Simulation summary

crystal, method, result
MgI₂(0001) (P3̄m1)/Sc₂O₂S(0001) (P6₃/mmc) heterojunction, r²SCAN+rVV10 with HSE06 band edges, VBO (MgI₂ relative to Sc₂O₂S) -0.778 eV; CBO (MgI₂ relative to Sc₂O₂S) 0.118 eV
BeF₂(101̄0) (P3₁21)/ScAlO₃(110) (Pnma) heterojunction, r²SCAN+rVV10 with HSE06 band edges, VBO (BeF₂ relative to ScAlO₃) -2.80 eV; CBO (BeF₂ relative to ScAlO₃) 1.73 eV
LiAlGe(110) (F4̄3m)/SiC(110) (F4̄3m) heterojunction, r²SCAN+rVV10 with HSE06 band edges, VBO (LiAlGe relative to SiC) 1.98 eV; CBO (LiAlGe relative to SiC) 0.0819 eV
Pm-3m SrZrO3(100) on I4/mmm CaO2(001), r²SCAN+rVV10 with HSE06 band edges, VBO (SrZrO₃ relative to CaO₂) 0.150 eV; CBO (SrZrO₃ relative to CaO₂) -0.111 eV